First-principles data

compound	space group	case	functional	lowest zone-centre optic mode frequency (negative when imaginary) [cm^-1]
CdAg2SiSe4	I-42m	uniaxial strain ε = -1% along [001]	SevenNet-l3i5+D3(BJ) (machine-learned potential)	19.25